Simulation summary

Calculations on Cs2CeAsS3Cl2 (Pnma) with r2SCAN+rVV10 yield an electron mass parallel to the b-axis of 9.9 m₀. Calculations on Nb₃V₃Sb₂ (Pmm2) with DFT (r2SCAN) yield an average atomic basin volume of niobium from Bader analysis of 16.3 Å³, an average atomic basin volume of vanadium from Bader analysis of 13.0 Å³ and an average atomic basin volume of antimony from Bader analysis of 23.1 Å³. With r2SCAN+rVV10, we obtain for PuBr4 (C2/m) an energy above the hull (EAH) of 28 meV/atom, a cohesive energy per atom of 3.48 eV per atom, a density ρ of 5.68 g/cc and a formation energy with SOC of -1.568 eV per atom. With DFT (r2SCAN), we obtain for Fe₃Pd₄Au (Pmma) an average atomic basin volume of iron from Bader analysis of 11.2 Å³, an average atomic basin volume of palladium from Bader analysis of 16.1 Å³ and an average atomic basin volume of gold from Bader analysis of 17.4 Å³. With DFT (r2SCAN), we obtain for RbYbO₂ (R3̄m) a ∂Eg/∂p of 3.0 meV/GPa, a computed band gap volume deformation potential of -0.27 eV, a computed aV (lowest direct gap) of -0.97 eV, a volume scaling exponent of the magnetic moment of 0.02 and a bulk modulus (K) of 90.4 GPa. With DFT (r2SCAN), we obtain for KAcTiO4 (P4/nmm) a formation energy per atom of -3.25 eV per atom. With DFT (r2SCAN), we obtain for LaOsGeSi (P21/m) an unscreened Drude plasma energy of 3.29 eV, a minimum unscreened ħω_p over polarizations of 2.68 eV, an energy of the lowest plasmon mode of 16.02 eV, an αs (opaque sample) of 53 %, a visible light transmittance of a 10 nm film of 30 % and a width of the photon-energy range with hyperbolic dispersion of 0.00 eV. With hybrid DFT (HSE06), we obtain for LiAc(CO₃)₂ (C2/c) a computed Eg of 7.19 eV. With DFT (r2SCAN), we obtain for Mg₂Pd₅ (C2/c) a DOS(EF) of 0.35 per eV per atom. Calculations on Ti₂MnIr₂AuAl₂ (P4̄m2) with DFT (r2SCAN) yield a minimum titanium–iridium bond distance d_min of 2.58 angstrom, a minimum titanium–manganese bond distance d_min of 2.58 angstrom, a minimum iridium–aluminum bond distance d_min of 2.61 angstrom, a minimum manganese–aluminum bond distance d_min of 2.61 angstrom and a minimum gold–aluminum bond distance d_min of 2.68 angstrom. With r2SCAN+rVV10, we obtain for BaIrSb (P213) a minimum iridium–antimony bond distance d_min of 2.54 angstrom and a minimum barium–iridium bond distance d_min of 3.25 angstrom. With DFT (r2SCAN), we obtain for RhSb2O6 (P42/mnm) a bulk modulus B0 of 203 GPa. Calculations on K₃CuO₃ (P1̄) with DFT (r2SCAN) yield an average atomic basin volume of potassium from Bader analysis of 19.4 Å³, an average atomic basin volume of copper from Bader analysis of 12.2 Å³ and an average atomic basin volume of oxygen from Bader analysis of 16.1 Å³. Calculations on La₂Pd₄GeSb₃ (P4̄m2) with DFT (r2SCAN) yield a volume per atom of 22.1 A^3/atom. With DFT (r2SCAN), we obtain for Sr₅Ru₂N₇ (P1̄) a spacing between the uppermost valence band and the next one of like spin of 0.00 eV. With DFT (r2SCAN), we obtain for Hf₃Co₈Au (P3m1) an average atomic basin volume of hafnium from Bader analysis of 13.2 Å³, an average atomic basin volume of cobalt from Bader analysis of 12.8 Å³ and an average atomic basin volume of gold from Bader analysis of 19.5 Å³. With DFT (r2SCAN), we obtain for V₅Mn₆Al (Immm) a site-resolved magnetic moment (Al) of -0.10 μ_B. With DFT (r2SCAN), we obtain for Y₂AgGa₂ (P4/mbm) an Y 4d partial density of states at the Fermi level per eV per Y atom of 1.00, an Ag 4d partial density of states at the Fermi level per eV per Ag atom of 0.093, a Ga 4s partial density of states at the Fermi level per eV per Ga atom of 0.029 and a Ga 4p partial density of states at the Fermi level per eV per Ga atom of 0.40. Calculations on TiNiRhCu (Pmmm) with DFT (r2SCAN) yield an electric field gradient Vzz at Ti of 0.66 ×10²¹ V/m², an EFG asymmetry parameter η at the Ti site of 0.48, a magnitude of the Ti quadrupole coupling constant of 3.92 MHz, a highest nuclear quadrupole resonance frequency of titanium of 0.819 MHz, an electric field gradient Vzz at Ni of -3.64 ×10²¹ V/m² and an EFG asymmetry parameter η at the Ni site of 0.82. Calculations on K₃WF₇ (Cm) with r2SCAN+U yield a hole effective mass at 10 degrees from the crystallographic a direction of 36 m₀ and a mh* (∥ b) of 44 m₀. Calculations on K₂NpPuSe₄ (P2/m) with hybrid DFT (HSE06) yield a computed Eg of 1.54 eV. Calculations on CoMoF6 (R-3) with r2SCAN+U yield a site-resolved magnetic moment (Co) of 2.65 μ_B and a site-resolved magnetic moment (Mo) of -1.12 μ_B. Calculations on Na₃Pm₂TmSe₆ (C2/m) with r2SCAN+rVV10 yield an electron effective mass of 0.50 m₀. Calculations on Ag₂HgSnSe₂S₂ (Fmm2) with r2SCAN+rVV10 yield a DOS(EF) of 0.003 per eV per atom. With hybrid DFT (HSE06), we obtain for SrRuO4 (I41/a) a largest absolute integrated magnetization in any Ru atomic sphere of 0.84 μ_B and a largest absolute integrated magnetization in any O atomic sphere of 0.17 μ_B. Calculations on SrPb2SnBr8 (P2/m) with r2SCAN+rVV10 yield an energy separation between the two highest valence bands of 0.95 eV. Calculations on RhSe (R3m) with DFT (r2SCAN) yield an interband contribution to ε2 at 0.5 eV of 35, an interband contribution to ε2 at 0.75 eV of 36, an interband contribution to ε2 at 1 eV of 31, an interband contribution to ε2 at 1.25 eV of 27, an interband contribution to ε2 at 1.5 eV of 20 and an interband contribution to ε2 at 2 eV of 17. Calculations on AlPO4 (P63mc) with DFT (r2SCAN) yield an electric field gradient Vzz at Al of 0.02 ×10²¹ V/m², an EFG asymmetry parameter η at the Al site of 0.00, a magnitude of the Al quadrupole coupling constant of 0.071 MHz, a highest nuclear quadrupole resonance frequency of aluminum of 0.021 MHz and an electric field gradient Vzz at P of 0.00 ×10²¹ V/m². With DFT (r2SCAN), we obtain for Y6Ir2O (P21/c) a C44 of 44.7 GPa, a C55 of 22.2 GPa, a C66 of 37.5 GPa, a C15 of -3.0 GPa, a C25 of -3.0 GPa and a C35 of -7.8 GPa. With DFT (r2SCAN), we obtain for La6RuRh (R-3) an average atomic basin volume of lanthanum from Bader analysis of 35.3 Å³, an average atomic basin volume of ruthenium from Bader analysis of 34.3 Å³ and an average atomic basin volume of rhodium from Bader analysis of 34.1 Å³. Calculations on YFe2Al2C (P4/mmm) with DFT (r2SCAN) yield a lightness (L*) of 72, a color coordinate a* of 2, a CIELAB b* (+ yellow, − blue) of 2 and a chroma in the CIE L*a*b* colour space of 3. Calculations on VNi4Pt (F-43m) with DFT (r2SCAN) yield an interband contribution to ε2 at 3 eV of 16 and an interband contribution to ε2 at 5 eV of 6.2.